Crystal	Symmetry	Case	Method	Theoretical band gap [eV]	experiment
trigonal ZrMo2O8	P-3m1, no. 164	uniaxial [1-100] strain of +2%	DD-RSH-CAM	6.1	-
monoclinic Bi2InO4F	C2/m, no. 12	(001)-plane biaxial strain: +0.8%	HSE06	3.4	-
PbS	Pm-3m	at 1.5 GPa	HSE06	0.0	PbS (phase not stated) at ambient pressure: band gap 0.41 eV (bulk value)
Hf2TiGe2	P4/mbm	-	optB88-vdW	0.0	-
CaRuPb2O6	R-3	+4.5% uniaxial strain along [1-100], other dimensions held	HSE06	0.0	-
monoclinic Cu2CdSiS4	C2, no. 5	-	TASK	2.4	Cu2CdSiS4 (wurtz-stannite, Pmn21): band gap 2.45 eV (300 K, indirect)
monoclinic Cs4Pd2Te3Se	Pm, no. 6	-	HSE06	1.8	-
tetragonal Co2HfSi2	I4/mmm, no. 139	-	PBEsol	0.0	-